With PET-OMat-S (machine-learned potential), we obtain for Ga₄NAs₂Sb in Pmm2, #25 a formation energy of -0.1 eV/atom. Calculations on TaMoN₂ in P6̄m2, #187 with PET-OMat-S (machine-learned potential) yield a formation energy of -0.8 eV/atom. With GGA-PBEsol, we obtain for In₂GaAlS₆ in R3, #146 (ordered R3 structure with 88% unlike-atom pairs) a formation energy of -0.7 eV/atom. Calculations on PbBi₂HfO₆ in R3, #146 with PW91 (remark: doubtful: it includes the strain energy of another functional's geometry) yield a formation energy of -1.8 eV/atom. With AM05, we obtain for Ti8Si7Ge in P2/m (remark: doubtful: it includes the strain energy of another functional's geometry) a formation energy of -0.6 eV/atom. With MACE-MPA-0+D3(BJ) (machine-learned potential), we obtain for GaScO₃ in C2/m, #12 a formation energy of -2.9 eV/atom. Calculations on MgHgZnO3 in P3m1 with revPBE yield a formation energy of -1.5 eV/atom. With rev-vdW-DF2, we obtain for AlBN₂ in R32, #155 a formation energy of -1.0 eV/atom. With SevenNet-l3i5 (machine-learned potential), we obtain for InNaO in P4̄2m, #111 a formation energy of -0.8 eV/atom. With GGA-PBE, we obtain for Cr₉FeSi₆ in I4/m, #87 a formation energy of -0.2 eV/atom. Calculations on ordered In₀.₅Ga₀.₅Sb in R3̄m, #166 with vdW-DF-cx yield a formation energy of 0.0 eV/atom. Calculations on In₇GaTeSe₇ in P3m1, #156 with PET-MAD-S 1.6+D3(BJ) (machine-learned potential) yield a formation energy of -0.6 eV/atom. With GGA-PBE, we obtain for Zr₂NS in R3̄m, #166 (remark: doubtful: it includes the strain energy of another functional's geometry) a formation energy of -1.6 eV/atom. With r²SCAN, we obtain for Fe₄CdB₄Pb in Cmmm, #65 (remark: doubtful: it includes the strain energy of another functional's geometry) a formation energy of 0.1 eV/atom. With DFT-LDA, we obtain for MnPS₃ in C2/m, #12 (remark: doubtful: it includes the strain energy of another functional's geometry) a formation energy of -0.4 eV/atom. With rSCAN, we obtain for Mg₂ZrTiO₆ in P4/mmm, #123 (remark: doubtful: it includes the strain energy of another functional's geometry) a formation energy of -2.8 eV/atom. With GGA-PBE, we obtain for NbTi₃C₄ in R3̄m, #166 (remark: doubtful: it includes the strain energy of another functional's geometry) a formation energy of -0.9 eV/atom. With GGA-PBEsol, we obtain for ordered Nb₀.₅Ta₀.₅Mo in Fm3̄m, #225 a formation energy of -0.2 eV/atom. Calculations on Sn3C2Ge in C2221 with MACE-MPA-0 (machine-learned potential) yield a formation energy of 0.6 eV/atom. With rev-vdW-DF2, we obtain for ZnCdSnO3 in P4mm a formation energy of -1.1 eV/atom. With GGA-PBE, we obtain for Nd3NiAu5 in R-3 a formation energy of -0.6 eV/atom. Calculations on ordered Sn₀.₂₅Si₀.₇₅C in Pm, #6 with GGA-PBEsol yield a formation energy of 0.7 eV/atom. With PBE+U, we obtain for SrInCrO₄ in Pnma, #62 a formation energy of -2.1 eV/atom. With r²SCAN, we obtain for Hf₂CN in R3̄m, #166 (remark: doubtful: it includes the strain energy of another functional's geometry) a formation energy of -1.6 eV/atom.